According to HISS, S substituting for Se (next to 2 Hf and 1 Te) in a sheet of HfTeSe4 (1 in 24) has a theoretical width of the largest electronic gap close to E_F of 1.626 eV and a theoretical energy gap between occupied and unoccupied states of 1.626 eV.

At the GGA-PBEsol level, substitutional Fe on the Co site (FeCo) in Co4B6O13 (space group I-43m, #217) (substituted fraction x = 1/8) (remark: not the ground state) shows a theoretical width of the largest electronic gap close to E_F of 0.221 eV and a theoretical energy gap between occupied and unoccupied states of 0.000 eV.

At the r2SCAN+D3(BJ) level, SrLi2SiO4 (space group I-42m, #121) shows a theoretical width of the largest electronic gap close to E_F of 5.907 eV and a theoretical energy gap between occupied and unoccupied states of 5.907 eV.

According to evGW0@PBEsol, ZnAuRbS2 (space group C2/m, #12) has a theoretical width of the largest electronic gap close to E_F of 2.873 eV and a theoretical energy gap between occupied and unoccupied states of 2.873 eV.

According to r2SCAN+D4, ZnCd5Se5Te (space group Pmm2, #25) has a theoretical width of the largest electronic gap close to E_F of 0.915 eV and a theoretical energy gap between occupied and unoccupied states of 0.915 eV.

According to GGA-PBEsol, Hg3PI3 (space group Pm, #6) has a theoretical width of the largest electronic gap close to E_F of 0.670 eV and a theoretical energy gap between occupied and unoccupied states of 0.670 eV.

According to HSE, substitutional Bi on the Sb site (BiSb) (6-fold site) in Sb4Te3 (space group R-3m, #166) (substituted fraction x = 1/28) (remark: doubtful) has a theoretical width of the largest electronic gap close to E_F of 0.280 eV and a theoretical energy gap between occupied and unoccupied states of 0.280 eV.

According to r²SCAN, substitutional Si on the Al site (SiAl) (next to 1 Al and 3 Te) in Al2GaTe3 (space group C2/m, #12) (substituted fraction x = 1/12) has a theoretical width of the largest electronic gap close to E_F of 1.497 eV and a theoretical energy gap between occupied and unoccupied states of 0.000 eV.